DFT results

| Crystal | Case | Method | Remark | Energy of mixing from BiSbI6 and BiSbBr6 as such sheets [meV/atom] |
|---|---|---|---|---|
| BiSbI$_{3}$Br$_{3}$ | 2D sheet | PET-OMAD-S+D3(BJ) (machine-learned potential) | doubtful: the cell and its end members may not have kept one structure | 1.055 |